Calculated properties

* NaMgSb (space group F-43m): WC E_form -0.45 eV atom⁻¹
* rhombohedral NaZr2AsTe2 (space group R-3m): r²SCAN E_form -1.24 eV atom⁻¹